Al-substituted Si dangling bond back-bonded to two C and one N near the interface between nitrided SiO2 and 4H-SiC(11-20), 0.7 Å from interface 2, 4H-SiC side; HISS (remark: one site in one model; the same calculation in HSE06 missed its lab check); transition level above valence band of 4H-SiC (0/-1): 3.60 eV